DFT results

Formula, Space group, Method, Permittivity at 633 nm (ε1), Permittivity at 633 nm (ε2)
Ti2VW, F-43m, r²SCAN, -0.98, 19